| formula | space group | case | theory | remark | result |
|---|---|---|---|---|---|
| NiSi2 | No. 225 | randomly placed Cl atoms on Si sites, 12.1 per 100 lattice sites, or 18% of the Si sites | DFT (PBEsol) | the lattice partly rebuilt itself on relaxing; a cell changed shape, which a film might not allow | shortest Cl–Cl distance 2.81 Å; minimum Cl–Ni nearest-neighbor distance 2.10 Å; minimum Cl–Si nearest-neighbor distance 2.13 Å; shortest Ni–Ni distance 2.51 Å; minimum Ni–Si nearest-neighbor distance 2.12 Å; shortest Si–Si distance 2.31 Å |
| a-Ga2O3 | - | O atom (bonded to 3 Ga; 2.45 Å from the defect) (the higher in shift of 2 such) at an O vacancy holding one H (charge -1; as H on metal; the missing O was bonded to 3 Ga; nearest metals Ga at 1.7 Å, Ga at 1.9 Å, Ga at 2.1 Å, Ga at 3.1 Å and Ga at 3.3 Å) | DFT (r2SCAN) | not checked against measurements; a learned potential made the glass; metals trap two of the electrons; includes a lasting rearrangement of the glass; without the cell's charged background, about 0.2 eV higher per unit of positive charge; with the core hole its sign may differ | initial-state O 1s core-level binding energy shift relative to the O average in the defect-free film 0.34 eV; initial-state ΔBE(O 1s) vs. the same atom without the defect -0.11 eV |
| reaction cyclo[CH(SiI2)CHCHCHCH]* → (Cp)* + SiI2* on Co/Si-terminated CoSi2(110) | - | - | optB88-vdW//rev-vdW-DF2 | not checked against measurements; an adsorbate has partly split | ΔE_rxn (species adsorbed separately) 0.09 eV |
| the reaction Mo(cyclo[C(CH2)CHCHCHCHCH])(PhMe)* → Mo(PhMe)* + cyclo[C(CH2)CHCHCHCHCH]* on Mo(110) precovered with 9.1 O per nm² | - | 1.75 nm² cell | harmonic transition-state theory on rev-vdW-DF2 | this method missed its lab check on clean surfaces' barriers; the saddle has no imaginary mode on a rigid slab; the saddle is mainly another motion than the bond's breaking | 200 °C forward rate constant, log10(k/s⁻¹) 8.9; 300 °C forward rate constant, log10(k/s⁻¹) 9.6; 400 °C forward rate constant, log10(k/s⁻¹) 10.0; 300 °C reverse rate constant per site at unit coverages, log10(k/s⁻¹) 2.6 |
| α-cristobalite SiO2(101) with 4.9 single silanols per nm² | - | band of the antisymmetric Si-O stretch of O bonded to two Si (one mode per cell) at the reacting site before the step O-SiMe3* + MgCp2 → O-Mg(C5H5)* + Si(C5H5)Me3 (earlier: SiMe3(NMe2) binds at O-H and loses NMe2 as HNMe2), 1.6 nm² cell | r2SCAN+rVV10 | such values missed their lab check in r2SCAN+rVV10 | harmonic frequency 1085 cm-1; ν̃_harm with H replaced by ²H 1085 cm-1 |
| bilayer of GaSe-type Ga2SSe (S-Ga-Ga-Se from the bottom) on H-MoTe2 in AbA BccB stacking | - | sites lettered from the bottom, anions in capitals, strained to a common lattice | DFT (LDA) | not checked against measurements | interlayer spacing d (between the facing atomic planes) 3.124 Å; electrostatic potential jump from the vacuum below to the vacuum above 170.9 mV; rigid-layer shear (C) mode frequency 18.0 cm-1; wavenumber of the rigid-layer breathing mode 26.7 cm-1 |
| PtAl2 | No. 225 | fluorite-type structure, in shear on (110) along [1-10], other stresses relaxed | DFT (PBEsol) | the same calculation in r2SCAN missed its lab check; in r2SCAN an instability sets in before the peak; the crystal gives way abruptly | τ_ideal (true shear stress, first peak) 19.1 GPa |
| ZrF2_ads + H_ads → ZrF_ads + HF_ads on the Al-terminated D023-ZrAl3(110) surface | - | - | optB88-vdW//rev-vdW-DF2 | the same calculation in rev-vdW-DF2 missed its lab check; the saddle is only one stage's, and another may be higher; DFT didn't follow the whole path | activation energy Ea (reference: reactants adsorbed separately) 2.41 eV |
| reaction H2* → 2 H* on Al-terminated Al3Ta(110) precovered with 8.6 CH3 per nm² | - | 1.4 nm² cell | optB88-vdW//rev-vdW-DF2 | the same calculation in rev-vdW-DF2 missed its lab check on clean surfaces' barriers; the layer has a lower arrangement that the search missed; the saddle is mainly another motion than the bond's breaking; it binds differently on the clean surface | ΔETS relative to the clean surface (gas-phase reference for both) -0.38 eV |
| amorphous HfO2 on amorphous InGaZn4O7 | - | Zn atom (bonded to 4 O at 1.95 to 2.06 Å; 2.6 Å from the defect's centre; 1.8 Å into the amorphous InGaZn4O7 from the interface) at an O vacancy (charge +2; 0.6 Å into the amorphous InGaZn4O7 from the interface) in a stack | HSE06 ΔSCF | atoms' shifts narrowly missed their lab check; one small model of the interface; includes a wider rearrangement of the stack | XPS binding-energy shift of Zn 2p from the same atom's defect-free value 0.31 eV |
| bare Cu(100) | - | surface Cu atom (bonded to 8 Cu, and to Zn of the adsorbate; level with the adsorbate-free surface's top heavy atom; one of 4 alike) beside the adsorbed product of the step ZnEt2 → ZnEt* + Et*, coverage 0.99 per nm² | r2SCAN on r2SCAN+rVV10 geometries | the product may have lower forms | ground-state Bader charge of Cu -0.05 e; Bader charge of Cu with the core hole (hole charge included) 0.42 e |
| Ge vacancy near the GeO2/Ge(001) interface | - | 5.1 Å into the Ge from interface 1, at a site bonded to 4 Ge | HISS | one site in one model; not converged with the cell's size; the same calculation in HSE06 missed its lab check | E(0/-1) − EV, with EV of Ge 0.38 eV; E(-1/-2) − EV, with EV of Ge 0.47 eV |